a single Co adatom on Cu(111) with Sn in a quarter of its top layer was studied in r²SCAN+rVV10 (remark: the added element's arrangement is assumed), where its shortest adatom–Cu bond length at the global-minimum site equals 2.38 angstrom, its adatom height at the lowest-energy site, relative to the outermost atom of the clean surface equals 1.11 angstrom, its QTAIM (Bader) charge at the minimum-energy site equals 0.22 e and its absolute Hirshfeld spin moment of the adatom at its most stable site equals 2.04 μB.